Computed values

We ran DFT-PBEsol on CuO (space group P4_2/mmc) and found that its total magnetic moment per atom is 0.00 Bohr magnetons per atom. When F6MgSi (space group P-31c) is calculated with DFT (r2SCAN), the total magnetic moment per atom is 0.00 Bohr magnetons per atom. When Cs2CaYBr6 (space group R3m) is calculated with DFT (r2SCAN), the total magnetic moment per atom is 0.00 Bohr magnetons per atom. We ran DFT (r2SCAN) on Cs2CoBr4 (space group Pnma) and found that its total magnetic moment per atom is 0.00 Bohr magnetons per atom. When CuKS2Zn (space group I-4m2) is calculated with DFT (r2SCAN), the total magnetic moment per atom is 0.00 Bohr magnetons per atom. When CsSe2Zr (space group R-3m) is calculated with r2SCAN+rVV10, the total magnetic moment per atom is 0.00 Bohr magnetons per atom. When La5Pt2Te (space group I4/mcm) is calculated with DFT-PBE, the total magnetic moment per atom is 0.00 Bohr magnetons per atom. When F12Li2Pd5 (space group Immm) is calculated with DFT (r2SCAN), the total magnetic moment per atom is 0.00 Bohr magnetons per atom.